Ce1 N1 P1 Zn1 [R-3m, #166] was studied in r²SCAN, where its mean net atomic charge of Ce from Bader analysis equals 1.98 e, its mean net atomic charge of Zn from Bader analysis equals 0.65 e, its mean net atomic charge of P from Bader analysis equals -1.16 e and its mean net atomic charge of N from Bader analysis equals -1.47 e.

Within r²SCAN, Cu2 Ga2 Pt2 Zn1 [C2/m, #12] is found to have a mean net atomic charge of Pt from Bader analysis of -0.91 e, a mean net atomic charge of Cu from Bader analysis of 0.09 e, a mean net atomic charge of Zn from Bader analysis of 0.57 e and a mean net atomic charge of Ga from Bader analysis of 0.54 e.

Mn1 Se4 U1 [P2/m, #10] was studied in r2SCAN+rVV10, where its mean net atomic charge of Mn from Bader analysis equals 1.16 e, its mean net atomic charge of U from Bader analysis equals 1.96 e and its mean net atomic charge of Se from Bader analysis equals -0.78 e.

Within r²SCAN, Ir6 Ti1 W1 [P-6m2, #187] is found to have a mean net atomic charge of Ti from Bader analysis of 1.63 e, a mean net atomic charge of W from Bader analysis of 1.34 e and a mean net atomic charge of Ir from Bader analysis of -0.49 e.

C13H12ClCuN9S [Cmc21, #36] was studied in r2SCAN+rVV10, where its mean net atomic charge of Cu from Bader analysis equals 1.19 e, its mean net atomic charge of C from Bader analysis equals 0.63 e, its mean net atomic charge of N from Bader analysis equals -1.32 e, its mean net atomic charge of H from Bader analysis equals 0.26 e, its mean net atomic charge of S from Bader analysis equals 0.12 e and its mean net atomic charge of Cl from Bader analysis equals -0.77 e.

Within r2SCAN+rVV10, I6 La1 Na3 [C2, #5] is found to have a mean net atomic charge of Na from Bader analysis of 0.87 e, a mean net atomic charge of La from Bader analysis of 1.89 e and a mean net atomic charge of I from Bader analysis of -0.75 e.

Within r2SCAN+rVV10, TlInS [P21/m] is found to have a mean net atomic charge of Tl from Bader analysis of 0.41 e, a mean net atomic charge of In from Bader analysis of 0.63 e and a mean net atomic charge of S from Bader analysis of -1.04 e.

Within r²SCAN, Sr3CaAu2 [C2/m] is found to have a mean net atomic charge of Sr from Bader analysis of 0.92 e, a mean net atomic charge of Ca from Bader analysis of 1.05 e and a mean net atomic charge of Au from Bader analysis of -1.91 e.

Fe1 P4 Si4 [P1, #1] was studied in r²SCAN, where its mean net atomic charge of Fe from Bader analysis equals -0.02 e, its mean net atomic charge of Si from Bader analysis equals 1.52 e and its mean net atomic charge of P from Bader analysis equals -1.52 e.

N2 Nd4 Te3 [Pnma, #62] was studied in r2SCAN+rVV10, where its mean net atomic charge of Nd from Bader analysis equals 1.82 e, its mean net atomic charge of N from Bader analysis equals -1.73 e and its mean net atomic charge of Te from Bader analysis equals -1.28 e.

ordered BaGa1.5Al0.5 [Fmmm, #69] was studied in r²SCAN, where its mean net atomic charge of Ba from Bader analysis equals 1.23 e, its mean net atomic charge of Ga from Bader analysis equals -0.98 e and its mean net atomic charge of Al from Bader analysis equals 0.48 e.

Li3 O4 Ta1 [I4/mmm, #139] was studied in r²SCAN, where its mean net atomic charge of Li from Bader analysis equals 0.90 e, its mean net atomic charge of Ta from Bader analysis equals 2.97 e and its mean net atomic charge of O from Bader analysis equals -1.41 e.

K5V3O10 [P41212] was studied in r²SCAN, where its mean net atomic charge of K from Bader analysis equals 0.87 e, its mean net atomic charge of V from Bader analysis equals 2.23 e and its mean net atomic charge of O from Bader analysis equals -1.10 e.

Within r2SCAN+U, In2 O5 V1 [Cmcm, #63] is found to have a mean net atomic charge of In from Bader analysis of 1.97 e, a mean net atomic charge of V from Bader analysis of 2.24 e and a mean net atomic charge of O from Bader analysis of -1.24 e.

Al1 Ge1 V1 [P3212, #153] was studied in r²SCAN, where its mean net atomic charge of V from Bader analysis equals 0.55 e, its mean net atomic charge of Al from Bader analysis equals 0.86 e and its mean net atomic charge of Ge from Bader analysis equals -1.41 e.

K2BaCaSb2 [Pmc21] was studied in r2SCAN+rVV10, where its mean net atomic charge of K from Bader analysis equals 0.73 e, its mean net atomic charge of Ba from Bader analysis equals 1.26 e, its mean net atomic charge of Ca from Bader analysis equals 1.36 e and its mean net atomic charge of Sb from Bader analysis equals -2.04 e.

Within r²SCAN, Ag2 Ca3 In1 [P4/mmm, #123] is found to have a mean net atomic charge of Ca from Bader analysis of 1.33 e, a mean net atomic charge of Ag from Bader analysis of -1.32 e and a mean net atomic charge of In from Bader analysis of -1.34 e.

Within r²SCAN, Am1 La6 O12 [R-3, #148] is found to have a mean net atomic charge of La from Bader analysis of 2.14 e, a mean net atomic charge of Am from Bader analysis of 2.51 e and a mean net atomic charge of O from Bader analysis of -1.28 e.

Within r²SCAN, Ba3RhAg [P21/m] is found to have a mean net atomic charge of Ba from Bader analysis of 0.98 e, a mean net atomic charge of Rh from Bader analysis of -1.66 e and a mean net atomic charge of Ag from Bader analysis of -1.29 e.

Within r²SCAN, Ag1 In1 Sr3 [Cmcm, #63] is found to have a mean net atomic charge of Sr from Bader analysis of 1.12 e, a mean net atomic charge of Ag from Bader analysis of -1.48 e and a mean net atomic charge of In from Bader analysis of -1.87 e.

Within r²SCAN, RhPt12Sn3 [P4/mmm] is found to have a mean net atomic charge of Rh from Bader analysis of 0.35 e, a mean net atomic charge of Pt from Bader analysis of -0.34 e and a mean net atomic charge of Sn from Bader analysis of 1.24 e.

Cu1 Hf1 Zr1 [P4/mmm, #123] was studied in r²SCAN, where its mean net atomic charge of Cu from Bader analysis equals -1.24 e.

Ti4Fe3Pt [P4/mmm] was studied in r²SCAN, where its mean net atomic charge of Ti from Bader analysis equals 1.31 e, its mean net atomic charge of Fe from Bader analysis equals -1.03 e and its mean net atomic charge of Pt from Bader analysis equals -2.13 e.

Bi2 Ga1 In6 [C2/m, #12] was studied in r2SCAN+rVV10, where its mean net atomic charge of In from Bader analysis equals 0.11 e, its mean net atomic charge of Ga from Bader analysis equals -0.06 e and its mean net atomic charge of Bi from Bader analysis equals -0.29 e.